Simulation summary

r2SCAN predicts that a substrate-free layer, 0.63 nm thick, parallel to the (110) plane of AlRu (Pm-3m) (thickness: 3 atomic layers, top-side adsorbate: ordered H at 7.9 atoms/nm², temperature: 300 K, transport direction: [001], partitioning: atomic-sphere projection) (remark: magnetic here, unlike the bulk, perhaps spuriously; functionals differ widely on its moments) has a G_ads/G_total (ballistic, adsorbed H) of 0.5 %, a proportion of the total ballistic conductance G_bal on the Al and Ru atoms of plane 1 from the top of 34.2 %, a proportion of the total ballistic conductance G_bal on the Al and Ru atoms of plane 2 from the top of 29.2 % and a proportion of the total ballistic conductance G_bal on the Al and Ru atoms of plane 3 from the top of 36.1 %. r2SCAN predicts that a free-standing 1.7 nm thick (001) film of TiSi2 (Fddd) (with a the shortest axis and c the longest, 8 atomic layers, with 5.1 N atoms/nm² adsorbed in an ordered layer on the top face, 300 K, current along [1-10], by projection on atomic spheres) (remark: magnetic here, unlike the bulk, perhaps spuriously; functionals differ widely on its moments) has a proportion of the total ballistic conductance G_bal on the Ti and Si atoms of plane 6 from the top of 11.0 %, a proportion of the total ballistic conductance G_bal on the Ti and Si atoms of plane 7 from the top of 9.9 % and a proportion of the total ballistic conductance G_bal on the Ti and Si atoms of plane 8 from the top of 16.7 %. r2SCAN gives a substrate-free layer, 1.86 nm thick, parallel to the (111) plane of Cu (Fm-3m) (thickness: 9 atomic layers, top-side adsorbate: ordered H at 9 atoms/nm², temperature: 300 K, transport direction: [10-1], partitioning: atomic-sphere projection) a G_layer/G_total (ballistic, layer 6 from the top) of 11.5 %, a G_layer/G_total (ballistic, layer 7 from the top) of 11.6 %, a G_layer/G_total (ballistic, layer 8 from the top) of 10.8 % and a G_layer/G_total (ballistic, layer 9 from the top) of 11.3 %. r2SCAN predicts that a substrate-free layer, 0.84 nm thick, parallel to the (10-10) plane of MoP (P-6m2) (asymmetric slab of 6 atomic layers, ordered N adlayer of 9.7 atoms/nm² on the P-terminated top surface, T = 300 K, transport along [0001], projected onto atomic spheres) (remark: the adsorbed layer is unstable against desorbing as molecules) has a G_ads/G_total (ballistic, adsorbed N) of 10.1 %, a relative contribution of atomic layer 1 from the top (phosphorus) to the ballistic conductance of 11.8 %, a relative contribution of atomic layer 2 from the top (molybdenum) to the ballistic conductance of 25.0 %, a relative contribution of atomic layer 3 from the top (phosphorus) to the ballistic conductance of 1.3 %, a relative contribution of atomic layer 4 from the top (molybdenum) to the ballistic conductance of 14.1 % and a relative contribution of atomic layer 5 from the top (phosphorus) to the ballistic conductance of 2.4 %.